a-HfO<sub>2</sub> with an OH site density of 6.7 sites/nm², reaction O-[C4H12NSi]* + Hf(NO3)4 → O-Hf(NO3)3* + [C4H12NSi]NO3 at a full inhibitor layer of bis(dimethylamino)dimethylsilane (bound by SiMe2(NMe2)2 + H* → SiC4H12N* + C2H7N; 1.7 per nm²), 1.19 nm² supercell | optB88-vdW//r²SCAN+rVV10 (remark: not checked against measurements; one patch of a glass that a learned potential made) | E(adsorbed products) − E(separated reactants) -0.49 eV | ΔE, separated reactants → separated products -0.04 eV
a-SiO<sub>2</sub> with an OH site density of 4.1 sites/nm², reaction O-H* + Ru(EtCp)2 → O-Ru(EtCp)* + EtCpH (Ru(EtCp)2 = bis(ethylcyclopentadienyl)ruthenium) at a full inhibitor layer of (dimethylamino)dimethyl(3,3,3-trifluoropropyl)silane (bound by SiMe2(C2H4CF3)(NMe2) + H* → SiC5H10F3* + C2H7N; 2.1 per nm²), less one molecule per cell,, 1.45 nm² supercell | ωB97M-V//r²SCAN+rVV10 (remark: not checked against measurements; one patch of a glass that a learned potential made; the slab has a lower form) | E(adsorbed products) − E(separated reactants) 0.40 eV | ΔE, separated reactants → separated products 1.77 eV